Simulation summary

low-density amorphous structure of InGaZnO4 at 4.75 grams per cubic centimetre, O atom (bonded to 2 In and 1 Ga at 1.82 to 2.24 Å), defect-free, melt-quenched sample 7
functional: r2SCAN with semicore states
remark: such values missed their lab check; a learned potential made the glass; the sign means little, as η is near 1
¹⁷O quadrupolar coupling constant C_Q: -5.30 MHz